Simulation summary

Within r2SCAN+SOC, n-type conduction in CuMgLaP<sub>2</sub> (P3m1) (remark: The undoped crystal's own electrons and holes change the coefficient by 10 μV/K or more up to 10¹⁸ per cm³ at 600 K and up to 10¹⁹ at 900 K, and the second set's often at heavier doping and lower temperature too. Those values hang on the gap, and on giving electrons and holes the same relaxation time. r2SCAN usually makes a gap too narrow. HSE06 gives these bands a gap of 1.03 eV) is found to have a (S²σ/τ)_max at T = 300 K of 14 ×10¹⁰ W/(m K² s), a (S²σ/τ)_max at T = 600 K of 45 ×10¹⁰ W/(m K² s) and a (S²σ/τ)_max at T = 900 K of 77 ×10¹⁰ W/(m K² s).
Within DFT-r2SCAN, ScP<sub>3</sub>O<sub>9</sub> (Cc) is found to have a C44 of 39.6 GPa, a C55 of 38.1 GPa, a C66 of 52.2 GPa, a C15 of -16.6 GPa, a C25 of -4.3 GPa and a C35 of -3.5 GPa.